Simulation summary

formula, space group, method, volume per atom [A^3/atom]
trigonal ordered CdSe0.5Te0.5, No. 156, PBE, 33
orthorhombic BaHfSn2O7, No. 74, PET-OMat-S (machine-learned potential), 14
monoclinic In4Al2N3P3, No. 8, PBE, 19
Th2AlH4, I4/mcm, MACE-MPA-0 (machine-learned potential), 14